DFT results

| Crystal | Space group | System | Theory | Remark | Result |
|---|---|---|---|---|---|
| MnCr₂SiSe₆ | #146 | ε_biax = +2% in the (0001) plane, all other strains zero | MS-PBEl | - | largest local magnetic moment (spin contribution) 4.387 μ_B |
| NbSiC₂ | #26 | - | GGA-PBEsol | - | mean atomic volume 11.6 Å3/atom |
| Ag₄Zn₂SnSiO₈ | #1 | -2.4% equibiaxial strain in (100) | GGA-PBEsol | - | mean atomic volume 13.4 Å3/atom |
| Mn₂Co₃In | #164 | - | PBEsol+DMFT | - | largest lasting magnetic moment of any d shell in the paramagnetic regime 3.419 μ_B; maximum equal-time d-shell moment 3.598 μ_B |
| CsMgIrCl₆ | #149 | - | HSE | doubtful | average electron effective mass 4.37 m_0 |
| C₄H₅IN₂O | #2 | at 8 gigapascals | HSE06+D3(BJ) | - | average electron effective mass 1.82 m_0 |
| Nb2AuC | P63/mmc | +2% biaxial strain in the (11-20) plane | MACE-MPA-0 (machine-learned potential) | - | strain energy per atom 9.331 meV atom⁻¹; average in-plane stress (tensile positive) 4.801 GPa |
| NiAlCl6 | C2/m | +4.5% biaxial strain in the (100) plane | LDA | - | magnetic moment 0.12 μ_B/atom |